Calculated properties

compound; space group; case; method; remark; result
CuPt-ordered Ga₀.₅Al₀.₅As; R3m; -; PBEsol; -; lowest zone-center optical phonon frequency (negative if imaginary) 63.08 cm⁻¹
tetragonal ordered Mo₀.₅W₀.₅O₃; P4mm; under biaxial strain of -0.8% in the (001) plane; SevenNet-0 (machine-learned potential); -; lowest zone-center optical phonon frequency (negative if imaginary) -82.90 cm⁻¹
orthorhombic HfWO₄; Cmmm; -; MACE-MPA-0 (machine-learned potential); doubtful: it relaxed to a cell whose proportions differ from the given one's by over 8%; lowest zone-center optical phonon frequency (negative if imaginary) -186.0 cm⁻¹
CdInAlO4; R3m; -; PBEsol+U; -; lowest zone-center optical phonon frequency (negative if imaginary) 68.67 cm⁻¹
γ-CuTi; P4/nmm; P = 4 GPa; EAM (force field); -; lowest zone-center optical phonon frequency (negative if imaginary) 176.2 cm⁻¹
rhombohedral TlCdHg₄Sr₂; R-3m; -; PBE; -; lowest zone-center optical phonon frequency (negative if imaginary) 23.22 cm⁻¹
MgMnSeTe; Pmm2; -; PBEsol; not the ground state; lowest zone-center optical phonon frequency (negative if imaginary) 53.81 cm⁻¹
monoclinic TaSbO₅; Pm; -; PET-OMat-S (machine-learned potential); -; lowest zone-center optical phonon frequency (negative if imaginary) 59.16 cm⁻¹
trigonal ZnSiPAs; P3m1; -; PBEsol; -; lowest zone-center optical phonon frequency (negative if imaginary) 65.08 cm⁻¹
tetragonal ordered BaZr₀.₅Ti₀.₅O₃; P4/mmm; -; MACE-MPA-0 (machine-learned potential); -; lowest zone-center optical phonon frequency (negative if imaginary) -325.9 cm⁻¹
Pb2ZrHfO6; P4mm; -; MACE-MPA-0 (machine-learned potential); -; lowest zone-center optical phonon frequency (negative if imaginary) -57.23 cm⁻¹
wurtzite BP; P63mc; +3% uniaxial strain along [11-20], other dimensions held; PBE; -; lowest zone-center optical phonon frequency (negative if imaginary) 212.7 cm⁻¹
tetragonal AuSrSi₃; I4mm; under biaxial strain of +2.25% in the (001) plane; PET-OMAD-S (machine-learned potential); -; lowest zone-center optical phonon frequency (negative if imaginary) 94.26 cm⁻¹
4H-SiC; -; uniaxial strain ∥ [0001]: -0.8%; GFN1-xTB (tight binding); -; lowest zone-center optical phonon frequency (negative if imaginary) 167.9 cm⁻¹
matlockite-type BiOBr; -; uniaxial strain ∥ [100]: +0.75%; r²SCAN+D3(BJ); -; lowest zone-center optical phonon frequency (negative if imaginary) 58.24 cm⁻¹
orthorhombic SnW₃S₄Se₄; Pmm2; -; GFN1-xTB (tight binding); doubtful: it relaxed to a cell whose proportions differ from the given one's by over 8%; lowest zone-center optical phonon frequency (negative if imaginary) 18.88 cm⁻¹
trigonal ordered Si₀.₅Ge₀.₅; P3m1; under biaxial strain of +1.5% in the (0001) plane; PET-OMAD-S (machine-learned potential); -; lowest zone-center optical phonon frequency (negative if imaginary) 69.88 cm⁻¹
tetragonal WSi₂; -; uniaxial strain ∥ [001]: -3.6%; PBE; -; lowest zone-center optical phonon frequency (negative if imaginary) 254.4 cm⁻¹
K4Cl3Br; R-3m; -; PBEsol; -; "lowest zone-center optical phonon frequency (negative if imaginary) 51.02 cm⁻¹; mean electronic dielectric constant ε∞ 2.448"
tetragonal CoPdSi₄; P4/mmm; under biaxial strain of +2.25% in the (001) plane; r²SCAN; -; lowest zone-center optical phonon frequency (negative if imaginary) 143.3 cm⁻¹
rhombohedral VInC₂; R3m; -; PBE; -; lowest zone-center optical phonon frequency (negative if imaginary) 130.3 cm⁻¹
orthorhombic TiHfMgO₅; Amm2; -; SevenNet-0 (machine-learned potential); -; lowest zone-center optical phonon frequency (negative if imaginary) 72.92 cm⁻¹
cubic Li₆AsO₅Cl; F-43m; -; SevenNet-l3i5 (machine-learned potential); -; lowest zone-center optical phonon frequency (negative if imaginary) -111.8 cm⁻¹
tetragonal GeSc₂Se₂Te₂; I-4m2; -; PET-OMAD-S (machine-learned potential); -; lowest zone-center optical phonon frequency (negative if imaginary) -63.33 cm⁻¹
tetragonal WGeSi; I4mm; under biaxial strain of +1.5% in the (001) plane; SevenNet-l3i5 (machine-learned potential); -; lowest zone-center optical phonon frequency (negative if imaginary) 144.5 cm⁻¹
B3NPAs; Cm; -; GFN1-xTB (tight binding); -; lowest zone-center optical phonon frequency (negative if imaginary) 126.8 cm⁻¹
In2PAs; P-4m2; +2.25% biaxial strain in the (001) plane, other dimensions held; GFN1-xTB (tight binding); -; lowest zone-center optical phonon frequency (negative if imaginary) 46.89 cm⁻¹
tetragonal PbPtSeTe; P4/mmm; -; PET-OMAD-S (machine-learned potential); -; lowest zone-center optical phonon frequency (negative if imaginary) -69.11 cm⁻¹
Ta5MoN6; P-31m; -; SevenNet-l3i5 (machine-learned potential); -; lowest zone-center optical phonon frequency (negative if imaginary) -93.77 cm⁻¹
monoclinic InCu₂ScO₄; C2/m; -; PBEsol; -; lowest zone-center optical phonon frequency (negative if imaginary) 60.51 cm⁻¹
HfZrGeTiO8; I-4; -; SevenNet-0 (machine-learned potential); -; lowest zone-center optical phonon frequency (negative if imaginary) 134.2 cm⁻¹
γ-CuBr; F-43m; uniaxial strain ∥ [111]: +2%; r²SCAN; -; lowest zone-center optical phonon frequency (negative if imaginary) 130.6 cm⁻¹